Simulation summary

1. trigonal ReMoS₃Te (space group #156): PBE+D3(BJ) N(E) within ~0.2 eV of EF 0.360 states/eV per atom
2. BaAl2ZrO6 (space group P4/mmm): SCAN conduction-band effective mass 0.65 mₑ